DFT (PBEsol) predicts that YLuO3 [R32] has a mean electron mass of 0.43 electron masses.
HSE06 hybrid DFT gives CuAuZnSnSe4 [I-4] a computed smallest direct gap of 0.446 eV and a hole mass (harmonic mean over directions) of 0.180 m_e.
HSE06 hybrid DFT gives In4AuCu [I422] a lowest optical phonon at the zone centre (negative if imaginary) of 58.12 cm⁻¹.
r2SCAN+D3(BJ) gives ordered HgS0.5Te0.5 [R3m] a density of states within about 0.2 eV of the Fermi level of 0.064 states/eV per atom.
DFT (PBEsol) predicts that TiFeNiSi2 [I-4m2] has an elastic constant C33 of 340.6 GPa, an elastic constant C44 of 81.34 GPa, a Poisson's ratio (Hill average) of 0.299, a longitudinal speed of sound in a polycrystal of 7.302 km/s, a transverse speed of sound in a polycrystal of 3.908 km/s and an elastic Debye temperature of 557.8 K.
r2SCAN meta-GGA gives ordered Ge0.125Si0.875 [P3m1] a volume of 20.4 Å³ per atom.
r2SCAN+D3(BJ) predicts that monoclinic In2Ge2O7 has an energy of formation of -1.87 eV per atom.
r2SCAN+D3(BJ) predicts that Ga3BP4 [P-4m2] has a volume of 17.7 Å³ per atom.
HSE06 hybrid DFT gives VHfNbC3 [P-3m1] a density of states within about 0.4 eV of the Fermi level of 0.263 states/eV per atom.
HSE06 hybrid DFT predicts that In5Ga [C2/m] has a computed band gap of 0.00 eV.
Stillinger-Weber (force field) predicts that CdHg2Zn3Te6 [Pmm2] (remark: without LO-TO splitting) has a top optical phonon of 268 cm⁻¹.
vdW-DF2 predicts that Cs2SnCl4Br2 [C2/m] has a bulk modulus of 15 GPa.
PET-OMAD-S (machine-learned potential) predicts that SrCa2Ga4 [Immm] (ε_biax = +3.6% in the (001) plane, all other strains zero) has an energy relative to the unstrained cell of 16.77 meV/atom and a mean in-plane stress, positive in tension of 2.754 GPa.
evGW0@r2SCAN gives Li2YAlSeS3 [Pm] (lattice fixed to that of Li2YScSeS3) a computed smallest direct gap of 3.121 eV.
HSE06 hybrid DFT gives Ta3In [Pm-3n] an energy of formation of 0.08 eV per atom.
DFT (PBEsol) gives ordered In0.5Ga0.5As0.5P0.5 [P-4m2] (under uniaxial strain of +0.75% in the [001] direction) a volume of 24.0 Å³ per atom.
PET-MAD-S 1.6 (machine-learned potential) gives ordered Cd2NBr0.5I0.5 [R-3m] an elastic constant C11 of 115.3 GPa, an elastic constant C12 of 57.71 GPa, an elastic constant C13 of 48.29 GPa, an elastic constant C33 of 121.9 GPa and an elastic constant C44 of -6.41 GPa.
HSE06 hybrid DFT gives L12 FePt3 [Pm-3m] (remark: not the ground state) a density of states within about 0.4 eV of the Fermi level of 0.375 states/eV per atom, a spin polarisation near the Fermi level of -15.96 % and a largest spin moment on one atom of 3.852 μB. In the lab, it shows an ordered moment of 3.3 μB (Cu3Au type, for Fe, atomically ordered, neutron diffraction).
DFT (PBEsol) gives MgGeP2 [Pna21] a computed smallest direct gap of 1.536 eV. Measurements on MgGeP2 (sphalerite, F-43m) find a band gap of 2.0 eV.
DFT (PBEsol) predicts that NaHf2N3 [P-3m1] (ε_biax = +1% in the (0001) plane, all other strains zero) has a computed band gap of 1.99 eV.
TM predicts that Sc2AsBi [P63/mmc] (at 1.5 GPa) has a density of states within about 0.2 eV of the Fermi level of 0.397 states/eV per atom.
LDA+SOC gives HfSeH2 [I4mm] a mean electron mass of 0.41 electron masses.
optB86b-vdW predicts that Ir3PtAl4 [Pmmm] has a computed band gap of 0.00 eV.
r2SCAN meta-GGA gives Sc3Tl2InSe6 [C2/m] a density of 6.038 g/cm³, a mean distance to the nearest neighbour of 2.861 Å, a lattice constant a of 6.838 Å, a lattice constant b of 11.84 Å, a lattice constant c of 8.021 Å and a β of the conventional cell of 106.5 °.